Calculated properties

antipolar Pbca Hf₀.₅Zr₀.₅O₂ co-doped with 6.25% Nb on the cation sublattice and 3.12% N on the anion sublattice, σ = 0, single SQS configuration, Hf₁₅Zr₁₅Nb₂O₆₂N₂
functional: LDA
remark: not checked against measurements
energy relative to the polar orthorhombic Pca2_1 phase: -15.8 meV per formula unit

tetragonal (P42/nmc) HfO2 with Cd on 9.38% of the cation sites and compensating vacancies on 4.69% of the O sites, stress-free, one quasi-random Hf29Cd3O61 cell
functional: r2SCAN+rVV10
remark: this method missed its lab check; the tetragonal cell is distorted, and is tetragonal only on average
energy relative to the polar orthorhombic Pca2_1 phase: -10.9 meV per formula unit

Al,Ta co-doped antipolar orthorhombic Pbca ZrO₂ with 12.5% Al and 12.5% Ta on the cation sites, σ = 0, single SQS configuration, Zr₂₄Al₄Ta₄O₆₄
functional: LDA
remark: not checked against measurements
energy relative to the polar orthorhombic Pca2_1 phase: 13.7 meV per formula unit

monoclinic (P21/c) HfO2 with Sn on 6.25% of the cation sites and uncompensated vacancies on 1.56% of the O sites, stress-free, one quasi-random Hf30Sn2O63 cell
functional: r2SCAN
remark: not checked against measurements
energy relative to the polar orthorhombic Pca2_1 phase: -48.2 meV per formula unit

antipolar Pbca polymorph of Hf₀.₅Zr₀.₅O₂ co-substituted with lanthanum (6.25% of metal sites) and scandium (6.25% of metal sites) and compensated by oxygen vacancies (3.12% of oxygen sites), σ = 0, single SQS configuration, Hf₁₄Zr₁₄La₂Sc₂O₆₂
functional: r2SCAN
remark: not checked against measurements; the polar phase is strongly distorted
energy relative to the polar orthorhombic Pca2_1 phase: -4.1 meV per formula unit

tetragonal Hf₀.₅Zr₀.₅O₂ (P42/nmc) whose cation sites are 12.5% Y and 6.25% Ti and whose O sites are 3.12% vacant for charge compensation, σ = 0, single SQS configuration, Hf₁₃Zr₁₃Y₄Ti₂O₆₂
functional: r2SCAN
remark: the same calculation in r2SCAN+rVV10 missed its lab check; the tetragonal cell is distorted, and is tetragonal only on average
energy relative to the polar orthorhombic Pca2_1 phase: -20.0 meV per formula unit

Hf₀.₅Zr₀.₅O₂ (Pbcn, No. 60) with Sn substituting on 6.25% of the cation sites plus uncompensated vacancies on 1.56% of the O sublattice, σ = 0, single SQS configuration, Hf₁₅Zr₁₅Sn₂O₆₃
functional: r2SCAN
remark: not checked against measurements
energy relative to the polar orthorhombic Pca2_1 phase: 35.9 meV per formula unit

monoclinic (P21/c) HfO2 with Sc on 6.25% of the cation sites, compensating vacancies on 1.56% of the O sites and uncompensated vacancies on 1.56% of the O sites, stress-free, one quasi-random Hf30Sc2O62 cell
functional: PBEsol
remark: not checked against measurements
energy relative to the polar orthorhombic Pca2_1 phase: -54.3 meV per formula unit

monoclinic (P21/c) Hf0.5Zr0.5O2 with Ce on 3.12% of the cation sites, stress-free, one quasi-random Zr16Hf15CeO64 cell
functional: r2SCAN+rVV10
remark: not checked against measurements
energy relative to the polar orthorhombic Pca2_1 phase: -31.6 meV per formula unit

antipolar orthorhombic (Pbca) Hf0.5Zr0.5O2 with Y on 6.25% of the cation sites, Ga on 6.25% of the cation sites and compensating vacancies on 3.12% of the O sites, stress-free, one quasi-random Hf14Zr14Y2Ga2O62 cell
functional: LDA
remark: not checked against measurements
energy relative to the polar orthorhombic Pca2_1 phase: 3.4 meV per formula unit

monoclinic (P21/c) Hf0.25Zr0.75O2, stress-free, one quasi-random Zr24Hf8O64 cell
functional: r2SCAN+rVV10
remark: not checked against measurements
energy relative to the polar orthorhombic Pca2_1 phase: -36.4 meV per formula unit

monoclinic (P21/c) ZrO2 with Te on 12.5% of the cation sites, stress-free, one quasi-random Zr28Te4O64 cell
functional: PBEsol
remark: not checked against measurements
energy relative to the polar orthorhombic Pca2_1 phase: -51.1 meV per formula unit